Simulation summary

At the PBEsol level, tetragonal Ti5Re3 (P4/mmm, tetragonal) shows a density of states within about 0.2 eV of the Fermi level of 1.260 states/eV per atom, a shear modulus (Hill average) of 61.27 GPa, a Young's modulus (Hill average) of 165.3 GPa, an elastic constant C11 of 328.4 GPa, an elastic constant C12 of 129.7 GPa and an elastic constant C13 of 118.7 GPa.
According to LDA, TaNi3Al2 (P4/mmm) has a computed band gap of 0.00 eV.
At the MACE-MPA-0 (machine-learned potential) level, monoclinic Rb4RuO4 (C2/m, monoclinic) shows a volume of 22.4 Å³ per atom.
According to PBEsol, Sc3Co6CdIn2 (C2/m) has a density of states within about 0.4 eV of the Fermi level of 0.930 states/eV per atom, a shear modulus (Hill average) of 64.04 GPa, a Young's modulus (Hill average) of 167.5 GPa, a highest zone-centre vibration of the computed cell of 267.5 cm⁻¹, an energy of mixing from ScCo2In and ScCo2Cd in the P4/mmm structure of -3.766 meV/atom and a Poisson's ratio (Hill average) of 0.307.